Calculated properties

Calculations on LaH2 on 4H-SiC(0001) with DFT-r2SCAN yield an interfacial energy of 1.43 J/m^2.